First-principles data

Q: What does r2SCAN give for a (100)-oriented surface of Mg3Ag7Hg2 (C2/m)?
A: The surface energy σ is 0.77 J/m2.

Task: estimate the r2SCAN result for Mn3CoGe4 (R3).
Answer: atomic volume 13.5 Å^3/atom

Task: estimate the r2SCAN result for the (103) surface of BeAl2S4 (I-42m).
Answer: ionization potential (IP) 7.15 eV

Task: estimate the r2SCAN result for BaTi(PO4)2 (P-3m1).
Answer: atomic volume 14.1 Å^3/atom

Task: estimate the r²SCAN+rVV10 result for RaBiO2I (Cmcm).
Answer: bulk modulus B0 38 GPa

Task: estimate the HSE06 result for Ba2H3Br (P-3m1).
Answer: calculated smallest direct gap 3.43 eV

Task: estimate the r2SCAN result for the (010) surface of Hf3MoZn2 (Cmmm).
Answer: surface energy σ 1.97 J/m2

Q: What does r²SCAN+rVV10 give for SiTeS (C2/m)?
A: The magnetic moment is 0.00 μB/atom.

Q: What does r2SCAN give for monoclinic Ca2Nb2O7?
A: The bulk modulus B0 is 124 GPa.

Task: estimate the r2SCAN result for CsGd2CuTe4 (C2/m).
Answer: formation energy from the elements -1.37 eV per atom

Task: estimate the derived from the RPA on formation and cohesion (on r²SCAN's orbitals) result for Sr4HfO6 (R-3c).
Answer: RPA formation energy per O atom -5.96 eV

Task: estimate the r2SCAN result for ThPtP (P-6m2).
Answer: atomic volume 20.4 Å^3/atom

Task: estimate the diffusion Monte Carlo on cohesion (with LDA's fixed nodes, against r²SCAN+rVV10) result for C5H11PN2F4 (P-1).
Answer: change in cohesive energy on going from DFT to diffusion QMC -0.01 eV per atom

Q: What does r²SCAN+rVV10 give for CdGa4Sb4Se (R3m)?
A: The bulk modulus B0 is 55 GPa.

Task: estimate the r2SCAN result for the (21-31) surface of La3ScO6 (R-3).
Answer: surface energy σ 0.99 J/m2

Task: estimate the AFQMC on cohesion (against r²SCAN) result for Li2SiO3 (Cmc2_1).
Answer: AFQMC correction to the cohesive energy 0.04 eV per atom